According to MS-B86bl, trigonal Be<sub>3</sub>Hg<sub>3</sub>SeTe<sub>5</sub> (P3m1, no. 156) (uniaxial strain ∥ [0001]: +2%) has a V/N of 28 Å^3/atom.

According to PET-MAD-S 1.6 (machine-learned potential), rhombohedral Cd<sub>3</sub>Pb<sub>2</sub>S<sub>4</sub>Se (R3m, no. 160) has a formation energy per atom of -0.7 eV atom⁻¹.

According to B3PW91, hexagonal Cd<sub>3</sub>S<sub>2</sub>Se (P6<sub>3</sub>mc, no. 186) (under 2 GPa) has a calculated VBM–CBM gap of 2.2 eV.

At the HSE12 level, orthorhombic F<sub>8</sub>InLi<sub>2</sub>Ni (Cmmm, no. 65) (under 6 GPa) shows a total magnetic moment per atom of 0.1 μB per atom.

At the DFT-r2SCAN level, tetragonal NbPt (P4/nmm, no. 129) shows a mass per unit volume of 14.21 g/cc, a nearest-neighbor distance averaged over all atoms of 2.699 Å, a lattice parameter along the a axis of 3.363 Å, a unit-cell parameter c of 5.951 Å and an average nearest-neighbor distance at the 14-coordinate Pt site of 2.980 Å.

At the DFT-PBEsol level, orthorhombic GeMoSi<sub>2</sub>Ti<sub>4</sub> (Imm2, no. 44) shows a DOS within ~0.2 eV of E<sub>F</sub> of 0.635 states/eV per atom.

At the DFT-PBEsol level, tetragonal Ba<sub>4</sub>Mg<sub>3</sub>Zn (P4/mmm, no. 123) shows a DOS within ~0.2 eV of E<sub>F</sub> of 0.829 states/eV per atom, a Voigt–Reuss–Hill shear modulus of 12.62 GPa, a modulus of elasticity (Hill average) of 31.03 GPa, a stiffness matrix element C11 of 28.79 GPa, a stiffness matrix element C12 of 12.69 GPa and a stiffness matrix element C13 of 15.39 GPa.

At the DFT-PBEsol level, cubic Ni<sub>7</sub>Pb (Fm-3m, no. 225) shows a V/N of 12 Å^3/atom.

At the MACE-MPA-0 (machine-learned potential) level, rhombohedral Cd<sub>4</sub>Ni<sub>3</sub> (R-3m, no. 166) shows a formation energy per atom of 0.2 eV atom⁻¹.

At the MS-B86bl level, W3CrB4 (Imm2) (+1.5% uniaxial strain along [100], other dimensions held) shows a DOS within ~0.2 eV of E<sub>F</sub> of 0.407 states/eV per atom.

According to r2SCAN+SOC, CdI2-type PdTe<sub>2</sub> (applied [0001]–[1-100] shear of +1.5%) has a DOS within ~0.2 eV of E<sub>F</sub> of 0.474 states/eV per atom, an average Fermi velocity of 5.920 10⁵ m/s, a ΔE vs. the undeformed cell of 0.168 meV per atom and a shear stress component of 0.153 GPa.

According to DFT-r2SCAN, orthorhombic PtSiZr (Pnma, no. 62) (uniaxial strain ∥ [001]: -1%) has a largest Pt–ligand distance in the first coordination shell of 2.571 Å and a ⟨ε<sub>⊥</sub>⟩ of 0.288 %.

According to mBEEF, cubic Cs<sub>2</sub>F<sub>6</sub>Ir (Fm-3m, no. 225) has a total magnetic moment per atom of 0.1 μB per atom.

According to rVV10, trigonal S<sub>3</sub>Te<sub>5</sub>Ti<sub>2</sub>W<sub>2</sub> (P3m1, no. 156) has a DOS within ~0.4 eV of E<sub>F</sub> of 0.484 states/eV per atom.

At the GAM level, rhombohedral PbS<sub>4</sub>Sb<sub>2</sub> (R-3m, no. 166) (remark: doubtful: it includes the strain energy of another functional's geometry) shows a formation energy per atom of -0.1 eV atom⁻¹.

At the DFT-HSE06 level, trigonal Se<sub>4</sub>SnTe<sub>2</sub>W<sub>2</sub> (P3m1, no. 156) shows a calculated VBM–CBM gap of 0.0 eV.

At the HSE06+D3(BJ) level, monoclinic C<sub>4</sub>H<sub>5</sub>F<sub>2</sub>NO<sub>2</sub> (P2<sub>1</sub>/c, no. 14) (under 4.5 GPa) shows a calculated VBM–CBM gap of 7.2 eV.

According to r2SCAN+SOC, Zr3Pd4In2 (P-3m1) (at 3 GPa) has a DOS within ~0.2 eV of E<sub>F</sub> of 0.492 states/eV per atom.

At the DFT-HSE06 level, tetragonal AuNi<sub>5</sub>Pt<sub>4</sub> (P4/mmm, no. 123) shows a DOS within ~0.2 eV of E<sub>F</sub> of 0.328 states/eV per atom, a spin polarization P close to the Fermi level of -38.39 % and a largest single-site spin moment (m<sub>max</sub>) of 1.261 Bohr magnetons.

According to MS-PBEl, Co2PtNi2Al3 (Pmm2) has a calculated VBM–CBM gap of 0.0 eV.

At the AK13 level, cubic F<sub>6</sub>NNaRb<sub>2</sub> (Fm-3m, no. 225) (cell parameters taken from Cs<sub>2</sub>NaNF<sub>6</sub>) shows a m<sub>e</sub>* of 3.98 mₑ.

At the r2SCAN+rVV10 level, massicot (OPb) (uniaxial strain ∥ [010]: +1%) shows a median energy of optical transitions of 5.293 eV, a ΔE vs. the undeformed cell of 0.088 meV per atom and an axial stress under uniaxial loading (tensile positive) of 0.379 GPa.

According to DFT-HSE06, cubic SiTe<sub>2</sub> (Pa-3, no. 205) (uniaxial strain ∥ [111]: +0.8%) has a DOS within ~0.4 eV of E<sub>F</sub> of 0.473 states/eV per atom.

According to DFT-HSE06, tetragonal CdNa<sub>2</sub>Se<sub>4</sub>Si (I-42m, no. 121) has a formation energy per atom of -0.9 eV atom⁻¹.

According to MACE-MPA-0 (machine-learned potential), orthorhombic Co<sub>5</sub>PdTi<sub>6</sub> (Immm, no. 71) has a softest optical mode frequency at q = 0 (negative if unstable) of 58.28 cm-1.

According to PET-OMat-S (machine-learned potential), monoclinic C<sub>6</sub>VZr<sub>5</sub> (C2/m, no. 12) ((001) plane strained biaxially by -1.5%) has a ΔE vs. the undeformed cell of 8.158 meV per atom and an average of the two in-plane principal stresses (tension taken as positive) of -7.235 GPa.

At the DFT-r2SCAN level, orthorhombic Ga<sub>2</sub>PbTe<sub>4</sub> (Cccm, no. 66) shows a mass per unit volume of 6.205 g/cc, a nearest-neighbor distance averaged over all atoms of 2.749 Å, a lattice parameter along the a axis of 6.772 Å, a unit cell dimension b of 11.62 Å, a unit-cell parameter c of 11.66 Å and an average nearest-neighbor distance at the 8-coordinate Pb site of 3.455 Å.

According to DFT (LDA), tetragonal Cs<sub>2</sub>F<sub>5</sub>Fe (P4/mmm, no. 123) has a largest single-site spin moment (m<sub>max</sub>) of 4.075 Bohr magnetons.

At the PET-OMat-S (machine-learned potential) level, BeZn4S5 (R3m) shows a formation energy per atom of -0.8 eV atom⁻¹.

At the DFT-r2SCAN level, rhombohedral CsS<sub>2</sub>Sc (R-3m, no. 166) shows a calculated smallest direct gap of 2.752 eV.

According to DFT-r2SCAN, cubic Al<sub>2</sub>In<sub>6</sub>O (Fm-3m, no. 225) (cell parameters taken from Sc<sub>6</sub>Al<sub>2</sub>O) (remark: doubtful) has a DOS within ~0.2 eV of E<sub>F</sub> of 0.383 states/eV per atom.

At the r2SCAN+SOC level, an atomically thin sheet of MoReSe<sub>4</sub> shows a work function of 4.4 eV.